First-principles data

When Ca2YAu2AgIn3 (Cm) is calculated with r2SCAN+SOC, the DOS within ~0.4 eV of EF is 0.457 states/eV per atom.

When a neutral Cu vacancy in Sr3Cu2Sn7 (P2/m) (24-atom cell) is calculated with r²SCAN, the DOS within ~0.4 eV of EF is 0.404 states/eV per atom.

When Pd_Cu (6-fold site) in ScCu5 (No. 191) (10% Pd substitution) is calculated with r2SCAN+D3(BJ)-ATM, the DOS within ~0.4 eV of EF is 0.497 states/eV per atom.

We ran r2SCAN+rVV10 on Al_Ge (site 4 of 4) in ZrMn6GaGe5 (No. 187) (site fraction 1/15) and found that its DOS within ~0.4 eV of EF is 0.462 states/eV per atom, its electron spin polarization in an energy window around EF is -19.51 %, its cell spin magnetic moment is 38.78 μ_B and its largest atomic spin magnetic moment is 2.523 μ_B.